We ran MACE-MPA-0 (machine-learned potential) on Ir3CuAl4 in #123 and found that its volume is 13.5 Å³ per atom.

We ran rVV10 on a freestanding sheet of cadmium iodide in #164 (4-layer slab) and found that its ionization potential is 6.38 eV.

We ran hybrid DFT (HSE06) on a neutral Ni-on-Au antisite in Ni7Au2 in P-31m (27-atom cell, Au-rich) (remark: doubtful: it includes the strain energy of another functional's geometry) and found that its defect formation energy is -0.71 eV.

We ran r2SCAN+D3(BJ) on a v_Te^{×} center (site 2 of 2) in Ga8Te2Se3S3 in #1 (32-atom cell, chemical potentials of the pure elements) and found that its defect formation energy is 1.87 eV.

We ran r2SCAN-L on BaPt2CuGa4 in #166 and found that its density of states within about 0.2 eV of the Fermi level is 0.418 states/eV per atom.

We ran HISS on the (101) surface of CdSe in P42/mnm (11.2 Å film) and found that its calculated smallest direct gap is 2.522 eV. Experimentally, bulk CdSe (P63mc) has a band gap of 1.7 eV (bulk).

When Cu2HgGeTe2S2 in Fmm2 is calculated with HSE12 (remark: doubtful: it includes the strain energy of another functional's geometry), the energy of mixing from Cu2HgGeS4 and Cu2HgGeTe4 in the I-42m structure is 47.72 meV/atom.

We ran hybrid DFT (HSE06) on a Pt_V center in high-pressure delta-vanadium pentoxide (12.5% Pt doping) and found that its calculated widest gap near the Fermi level is 1.258 eV, its calculated gap between filled and empty levels is 0.941 eV, its net spin moment of the cell is 1 μB and its largest spin moment on one atom is 0.418 μB. When undoped V2O5 (Pmmn) is measured, the band gap is 2.17 eV.

When the BaMgAsH(11-20) surface in #156 (slab thickness = 9.0 Å) is calculated with hybrid DFT (HSE06), the surface energy is 0.71 J/m².

When a v_Al^{×} center (site 2 of 2) in ordered Ga0.25Al0.75P in #38 (32-atom supercell) is calculated with r2SCANh (remark: doubtful: the moment doesn't fit the electron count, so bands are partly filled on this k-mesh), the calculated widest gap near the Fermi level is 1.018 eV, the calculated gap between filled and empty levels is 0.000 eV, the net spin moment of the cell is 2 μB and the largest spin moment on one atom is 0.336 μB.

When an In_Zr^{×} center (site 2 of 2) in Zr3In in #194 (32-atom supercell) is calculated with hybrid DFT (HSE06) (remark: doubtful: the average over energy may be far from the value at the Fermi level itself, and can even change the other way), the density of states within about 0.4 eV of the Fermi level is 0.706 states/eV per atom.

We ran r2SCAN+rVV10 on a Cu_Si center in tribarium silicate in #140 (sublattice concentration 1/4) and found that its net spin moment of the cell is 3 μB and its largest spin moment on one atom is 1.028 μB.